GGA-PBEsol run on tetragonal Mn4Al4Si3Ge (I4mm, No. 107) finished: energy relative to the composition-weighted average of MnAlGe and MnAlSi in their P4/nmm forms = 0.793 meV/atom, Hill-averaged Poisson ratio = 0.295, speed of sound (longitudinal, polycrystalline) = 7.060 km/s, aggregate shear-wave velocity VS = 3.805 km/s, elastic Debye temperature θD = 527.0 K
HSE06 run on Mn4Al4SiGe3 (I4mm) (remark: doubtful) finished: energy relative to the composition-weighted average of MnAlGe and MnAlSi in their P4/nmm forms = 3.212 meV/atom